{"compound": "Pb3Ge11", "space_group": "No. 160", "method": "PET-OMAD-S (machine-learned potential)", "elastic stiffness constant C44 [GPa]": 19.34, "νH": 0.307, "speed of sound (longitudinal, polycrystalline) [km/s]": 3.534, "transverse sound velocity vt of the polycrystalline aggregate [km/s]": 1.866, "Debye temperature (elastic) [K]": 208.4}
{"compound": "In2B2P3As", "space_group": "No. 115", "method": "HSE12s", "elastic stiffness constant C44 [GPa]": 44.94, "νH": 0.284, "Vickers hardness HV from an empirical formula [GPa]": 7.767, "speed of sound (longitudinal, polycrystalline) [km/s]": 5.969, "transverse sound velocity vt of the polycrystalline aggregate [km/s]": 3.280, "Debye temperature (elastic) [K]": 413.9}
{"compound": "V5Mo2", "space_group": "R-3m", "method": "PET-OMat-S (machine-learned potential)", "elastic stiffness constant C44 [GPa]": 48.66, "νH": 0.427, "speed of sound (longitudinal, polycrystalline) [km/s]": 5.552, "transverse sound velocity vt of the polycrystalline aggregate [km/s]": 1.979, "Debye temperature (elastic) [K]": 277.4}
{"compound": "RhPt2Zn4", "space_group": "I4/mmm", "method": "DFT-PBEsol", "elastic stiffness constant C44 [GPa]": 90.28, "νH": 0.339, "speed of sound (longitudinal, polycrystalline) [km/s]": 4.520, "transverse sound velocity vt of the polycrystalline aggregate [km/s]": 2.231, "Debye temperature (elastic) [K]": 302.1}
{"compound": "TaNb2P3", "space_group": "I41md", "method": "DFT-PBEsol", "elastic stiffness constant C44 [GPa]": 112.3, "νH": 0.265, "speed of sound (longitudinal, polycrystalline) [km/s]": 6.652, "transverse sound velocity vt of the polycrystalline aggregate [km/s]": 3.764, "Debye temperature (elastic) [K]": 499.5}
{"compound": "Y2Ga2Se", "space_group": "No. 166", "method": "PET-OMat-S (machine-learned potential)", "elastic stiffness constant C44 [GPa]": 55.48, "νH": 0.205, "speed of sound (longitudinal, polycrystalline) [km/s]": 4.762, "transverse sound velocity vt of the polycrystalline aggregate [km/s]": 2.900, "Debye temperature (elastic) [K]": 337.6}
{"compound": "WVC", "space_group": "No. 164", "method": "PET-MAD-S 1.6 (machine-learned potential)", "elastic stiffness constant C44 [GPa]": 95.52, "νH": 0.290, "speed of sound (longitudinal, polycrystalline) [km/s]": 6.142, "transverse sound velocity vt of the polycrystalline aggregate [km/s]": 3.339, "Debye temperature (elastic) [K]": 489.4}
{"compound": "LiLa2CuO2Se2", "space_group": "No. 115", "method": "MACE-MPA-0 (machine-learned potential)", "elastic stiffness constant C44 [GPa]": 29.87, "νH": 0.283, "speed of sound (longitudinal, polycrystalline) [km/s]": 4.402, "transverse sound velocity vt of the polycrystalline aggregate [km/s]": 2.420, "Debye temperature (elastic) [K]": 303.0}